Simulation summary

optB88-vdW//rev-vdW-DF2 predicts that Al(C2H5)3 on Al-terminated Al3Ti(110) with 2.9 preadsorbed N(CH3)2 per nm² (1.4 nm² cell) (remark: the same calculation in rev-vdW-DF2 missed its lab check on clean surfaces; it may split as it lands) has a surface binding energy of the adsorbate, E_b (negative if bound) of -0.96 eV.

HSE06 on r2SCAN geometries predicts that an O atom (bonded to 3 In; 3.34 Å from the defect) at interstitial H (charge -1; as H on metal; nearest metals In at 1.8 Å, In at 2.8 Å, Zn at 2.9 Å, Ga at 3.2 Å and In at 3.2 Å) in amorphous phase of In-Ga-Zn-O with 10:1:1 cation stoichiometry (remark: such values missed their lab check; a learned potential made the glass; usually not the lowest form at this charge; includes a lasting rearrangement of the glass) has a C_Q(¹⁷O) of 5.48 MHz.

HISS predicts that V_O defect in the interface region of Al2O3 on GaN(0001) (1.1 Å into the amorphous Al2O3 from interface 1, the Ga face, (0001), of GaN against Al2O3) (remark: one site in one model; a metastable level in HSE06; includes a wider rearrangement of the stack; the same calculation in HSE06 missed its lab check) has a thermodynamic charge transition level ε(+1/0) referenced to the GaN valence band maximum of 3.04 eV.

r2SCAN molecular dynamics gives the recoil ejection of Ga from the surface of amorphous InGaZnO4 bearing OH, in a rearranged configuration (kick along the outward normal to the Ga atom, which has 4 Ga-O bonds to the surface and lies 1.74 Å below the highest atom, 1.16 nm² cell at 0 K, one trajectory after a recoil of 16.41 eV) (remark: a learned potential made the glass) a perpendicular kinetic energy E_⊥ of Ga at 8.04 fs of 15.46 eV, a perpendicular kinetic energy E_⊥ of Ga at 16.53 fs of 13.26 eV, a perpendicular kinetic energy E_⊥ of Ga at 24.02 fs of 10.86 eV, a perpendicular kinetic energy E_⊥ of Ga at 34.52 fs of 8.30 eV, a perpendicular kinetic energy E_⊥ of Ga at 45.02 fs of 6.46 eV and a perpendicular kinetic energy E_⊥ of Ga at 57.02 fs of 5.61 eV.